formula & space group & system & method & bulk modulus [GPa] \\
\hline
MnFeF$_{4}$ & Cmmm, no. 65 & - & MACE-MPA-0 (machine-learned potential) & 82 \\
Sn2SiGeO8 & Pmmn & - & MACE-MPA-0 (machine-learned potential) & 192 \\
HfB & Fm-3m & on the lattice of HfC & DFT-PBEsol & 280 \\
PdPt3 & Pm-3m & - & DFT (LDA) & 301 \\